| Compound | Space group | Case | Method | Product ρλ of resistivity and mean free path (constant mean free path, along a) [×10⁻¹⁶ Ω m²] | Product ρλ of resistivity and mean free path (constant mean free path, along c) [×10⁻¹⁶ Ω m²] | Product ρλ of resistivity and mean free path (constant mean free path, from the conductivity's mean over directions) [×10⁻¹⁶ Ω m²] |
|---|---|---|---|---|---|---|
| TiRuP | P-62m | r2SCAN structure | LAK | 26.9 | 8.27 | 15.4 |